Computed values

AsCrGe₁₀Ru₁₂ [P3, no. 143]
functional: DFT (r2SCAN)
remark: the magnetic order is undecided
largest atomic moment: 2.73 μB
magnetisation: 0.10 T
lead of parallel spins over the best other order: 1 meV per magnetic atom

NaBiNi2Te2 [P63/mmc]
functional: DFT (r2SCAN)
remark: the magnetic order is undecided
largest atomic moment: 0.09 μB
magnetisation: 0.02 T
size of the spin polarisation at Fermi level: 12 %
lead of parallel spins over the best other order: 0.0 meV per magnetic atom

AgSO4 [P21/m]
functional: DFT (r2SCAN)
largest atomic moment: 0.41 μB
magnetisation: 0.00 T
lead of parallel spins over the best other order: -57 meV per magnetic atom

HfIr₂Mn [Fm3̄m, no. 225]
functional: DFT (r2SCAN)
largest atomic moment: 4.09 μB
magnetisation: 0.92 T
size of the spin polarisation at Fermi level: 78 %
lead of parallel spins over the best other order: 76 meV per magnetic atom